Simulation summary

C7H5Br2NO2 (P-1) was studied in B3LYP, where its theoretical bandgap equals 4.13 eV.
Within MS0, Mo3VTe8 (molybdenum vanadium telluride) (Imm2) is found to have a theoretical bandgap of 0.00 eV.
Within HSE06, Ta4B3P (R-3m) (on the lattice of Ta4C3P) is found to have a theoretical bandgap of 0.00 eV.
Within revPBE0, Cd2Hg2SeTe3 (Amm2) is found to have a theoretical bandgap of 1.12 eV.
Within HSE12, ordered PbZnS1.5Te0.5 (Amm2) (on the lattice of Pb2Cd2S3Te) is found to have a theoretical bandgap of 1.58 eV.
Within r²SCAN, CuBi2S4 (copper bismuth sulfide) (C2/m) is found to have a theoretical bandgap of 0.00 eV.
CFN (Pmmn) (at 1.5 GPa) was studied in PBEsol+D3(BJ), where its theoretical bandgap equals 5.07 eV.
Within LDA, ordered Mg0.8Hg0.2Se (R-3m) (remark: doubtful: the gap is so narrow that the bands may be crossed or inverted) is found to have a theoretical bandgap of 0.11 eV.